Simulation summary

According to PET-MAD-S 1.6 (machine-learned potential), Ti₄Si₃Pt [Cmmm] has a shear modulus (Hill average) of 83.93 GPa, a Young's modulus (Hill average) of 213.9 GPa, a Poisson's ratio (Hill average) of 0.275, a longitudinal speed of sound in a polycrystal of 6.317 km/s, a transverse speed of sound in a polycrystal of 3.522 km/s and an elastic Debye temperature of 479.4 K.

At the PET-OMAD-S (machine-learned potential) level, Cs₂KInBr₂Cl₂ [P2/m] shows a shear modulus (Hill average) of 6.76 GPa, a Young's modulus (Hill average) of 17.73 GPa, a highest zone-centre vibration of the computed cell of 127.4 cm⁻¹, a Poisson's ratio (Hill average) of 0.311, a longitudinal speed of sound in a polycrystal of 2.627 km/s and a transverse speed of sound in a polycrystal of 1.377 km/s.

According to PBEsol, Na2ThP2 [P-3m1] has a shear modulus (Hill average) of 31.31 GPa, a Young's modulus (Hill average) of 77.63 GPa, an elastic constant C11 of 109.4 GPa, an elastic constant C12 of 33.05 GPa and an elastic constant C13 of 29.99 GPa.

At the r2SCAN level, SrCo₂CuO₄ [P4/mmm] (remark: doubtful) shows a shear modulus (Hill average) of 43.54 GPa, a Young's modulus (Hill average) of 112.8 GPa, an elastic constant C11 of 316.0 GPa, an elastic constant C12 of 110.0 GPa, an elastic constant C13 of 29.82 GPa and an elastic constant C33 of 77.09 GPa.

According to SevenNet-0 (machine-learned potential), Na3TaSe3S [Cm] has a shear modulus (Hill average) of 5.21 GPa, a Young's modulus (Hill average) of 14.26 GPa, a highest zone-centre vibration of the computed cell of 431.3 cm⁻¹, an energy of mixing from Na3TaS4 and Na3TaSe4 in the I-42m structure of -3.223 meV/atom, a Poisson's ratio (Hill average) of 0.368 and a longitudinal speed of sound in a polycrystal of 2.707 km/s.

According to SevenNet-0 (machine-learned potential), ScIr₂Ga₄ [R-3m] has a shear modulus (Hill average) of 22.88 GPa, a Young's modulus (Hill average) of 65.10 GPa, an elastic constant C11 of 199.6 GPa, an elastic constant C12 of 145.1 GPa, an elastic constant C13 of 104.2 GPa and an elastic constant C33 of 173.1 GPa.

At the PBEsol level, Bi₃SbNb₄O₁₆ [P1] (remark: doubtful: the cell isn't fully relaxed) shows a shear modulus (Hill average) of 47.66 GPa, a Young's modulus (Hill average) of 120.5 GPa, a highest zone-centre vibration of the computed cell of 868.5 cm⁻¹, an energy of mixing from BiNbO4 and SbNbO4 in the P-1 structure of -1.115 meV/atom, a Poisson's ratio (Hill average) of 0.264 and a longitudinal speed of sound in a polycrystal of 4.589 km/s.

According to PET-OMAD-S (machine-learned potential), Cd₂Hg₄TeS₃Se₂ [P1] has a shear modulus (Hill average) of 14.15 GPa, a Young's modulus (Hill average) of 38.92 GPa, a highest zone-centre vibration of the computed cell of 272.6 cm⁻¹, an energy of mixing from CdHg2S2Se and CdHg2Te2Se in the Cmc21 structure of 8.657 meV/atom, a Poisson's ratio (Hill average) of 0.375 and a longitudinal speed of sound in a polycrystal of 3.169 km/s.

At the PET-OMat-S (machine-learned potential) level, Sr2Pd2Mn2Si3Ge [C2] shows a shear modulus (Hill average) of 54.22 GPa, a Young's modulus (Hill average) of 134.2 GPa, a highest zone-centre vibration of the computed cell of 353.5 cm⁻¹, an energy of mixing from SrPdMnGe2 and SrPdMnSi2 in the I-4m2 structure of 1.187 meV/atom, a Poisson's ratio (Hill average) of 0.237 and a longitudinal speed of sound in a polycrystal of 5.114 km/s.

According to SevenNet-l3i5+D3(BJ) (machine-learned potential), BaCaSbF [P4/nmm] (remark: doubtful: it relaxed to a cell whose proportions differ from the given one's by over 8%) has a shear modulus (Hill average) of 10.39 GPa, a Young's modulus (Hill average) of 28.45 GPa, an elastic constant C11 of 43.71 GPa, an elastic constant C12 of 23.59 GPa, an elastic constant C13 of 34.63 GPa and an elastic constant C33 of 73.44 GPa.

According to GAM, Ca₂OPo [P4/nmm] has a shear modulus (Hill average) of 22.90 GPa, a Young's modulus (Hill average) of 58.22 GPa, an elastic constant C11 of 76.83 GPa, an elastic constant C12 of 55.87 GPa and an elastic constant C13 of 15.36 GPa.

According to SevenNet-l3i5 (machine-learned potential), In2GaAlSbAs2P [Cm] has a shear modulus (Hill average) of 24.90 GPa, a Young's modulus (Hill average) of 64.38 GPa, a highest zone-centre vibration of the computed cell of 332.7 cm⁻¹, an energy of mixing from In2GaAlAs3P and In2GaAlSb3P in the Cm structure of 16.74 meV/atom, a Poisson's ratio (Hill average) of 0.293 and a Vickers hardness (empirical estimate) of 3.759 GPa.

At the rVV10 level, Hf₂TiSe₆ [P-3m1] shows a shear modulus (Hill average) of 23.08 GPa, a Young's modulus (Hill average) of 57.14 GPa, an elastic constant C11 of 109.0 GPa, an elastic constant C12 of 24.23 GPa, an elastic constant C13 of 12.94 GPa and an elastic constant C33 of 43.63 GPa.

According to r2SCAN, SiGe [P-3m1] has a shear modulus (Hill average) of 62.85 GPa, a Young's modulus (Hill average) of 151.0 GPa, an energy relative to the zinc blende structure of 13.36 meV/atom, a Poisson's ratio (Hill average) of 0.202 and a Vickers hardness (empirical estimate) of 9.490 GPa.

According to PET-OMAD-S (machine-learned potential), BaSb [P-6m2] has a shear modulus (Hill average) of 13.69 GPa, a Young's modulus (Hill average) of 35.42 GPa, an elastic constant C11 of 47.29 GPa, an elastic constant C12 of 28.35 GPa, an elastic constant C13 of 14.58 GPa and an elastic constant C33 of 48.90 GPa.

According to HSE06, Fe3PbSn2 [P6/mmm] (remark: not the ground state; doubtful) has a shear modulus (Hill average) of 42.77 GPa, a Young's modulus (Hill average) of 107.2 GPa, an elastic constant C11 of 145.8 GPa, an elastic constant C12 of 51.47 GPa, an elastic constant C13 of 25.23 GPa and an elastic constant C33 of 158.0 GPa.